| Formula | Space group | Case | experiment | Method | me* [m_e] |
|---|---|---|---|---|---|
| pyrite-type RuS2 | Pa-3 | - | - | PBEsol | 0.34 |
| Al2BP3 | I-4m2, #119 | +1% strain along [100], no Poisson relaxation | - | r²SCAN | 0.34 |
| CaO | - | under uniaxial strain of +0.8% in the [111] direction | unstrained CaO (phase not stated): electron mass 0.68 m_e (700 to 800 K, polaron, Hall mobility) | PBEsol | 0.55 |
| rock salt KH | - | - | - | r2SCAN+rVV10 | 0.52 |